With MS-B86bl, we obtain for MgCuAl (I4mm, #107) a density of states within about 0.2 eV of the Fermi level of 0.309 states/eV per atom and a mean Fermi velocity of 9.894 10⁵ m/s. Calculations on Hf₃TaPd₂ (P4mm, #99) with PBEsol yield a lowest optical phonon at the zone centre (negative if imaginary) of 56.55 cm⁻¹.